SrGaAlSe4 (space group P4/nbm), (101) surface, 4.8 Å film by hybrid DFT (HSE06) → E_vac − E_VBM 6.22 eV
tetragonal Zr₃GeO₈ (space group I-42m, no. 121), Fe dopant on a Ge site, 1 out of 4 by hybrid DFT (HSE06) → theoretical max. energy gap near EF 2.213 eV, theoretical energy gap between occupied and unoccupied states 2.213 eV, net magnetic moment of the simulation cell (spin only) 4 Bohr magnetons, largest local spin magnetic moment μ_spin 3.341 Bohr magnetons
tetragonal ordered Mg₀.₆₂₅Zn₀.₃₇₅O (space group I4/mmm, no. 139), Cu dopant on a Mg site (site 2 of 2), 1 out of 10 by DFT-PBEsol → net magnetic moment of the simulation cell (spin only) 1 Bohr magnetons, largest local spin magnetic moment μ_spin 0.570 Bohr magnetons
orthorhombic InGa₂As₃ (space group C222₁, no. 20), (110)-oriented surface, 16.5 Å thick layer by hybrid DFT (HSE06) → E_vac − E_VBM 4.91 eV
tetragonal PdNi₂Ge₂Si (space group P4mm, no. 99) by DFT (r2SCAN) → bulk modulus K 145 GPa
trigonal Nb₂VS₆ (space group P-31m, no. 162) by DFT-PBEsol (remark: doubtful: it includes the strain energy of another functional's geometry) → E_mix (ref. VS₂ and NbS₂, both P-3m1) 27.16 meV per atom
trigonal La₃RhAl₃Ge₂ (space group P31m, no. 157), neutral N interstitial defect, supercell size: 27 atoms, reference: pure elements by DFT-PBEsol → E_form -0.80 eV
monoclinic ordered WS₁.₅Se₀.₅ (space group Cm, no. 8), nanosheet, 2L by rev-vdW-DF2 → average distance from each atom to its closest neighbor 2.435 Å, thickness d from the bottommost to the topmost atom 9.637 Å, mean interlayer distance 6.326 Å
tetragonal LiGaO₂ (lithium gallium oxide) (space group I-42d, no. 122) by DFT (r2SCAN) → lattice parameter a 4.450 Å, c lattice constant 8.656 Å
tetragonal MgLa₂Zn₄Si₃ (space group P-4m2, no. 115), Ni dopant on a Zn site (site 3 of 3), 12.5% Ni-doped by DFT-PBEsol (remark: doubtful) → mean density of states in a window of roughly ±0.4 eV centred on EF 0.284 states/eV per atom
Sr2MnNi3Ge4 (space group C222), Ag substituting for Ni (5-fold site), 1 in 9 by PET-OMat-S (machine-learned potential) → substitutional energy 0.62 eV
antimonselite (antimony triselenide), P dopant on a Se site (3-fold site), 1 out of 24 by rev-vdW-DF2 → substitutional energy 1.37 eV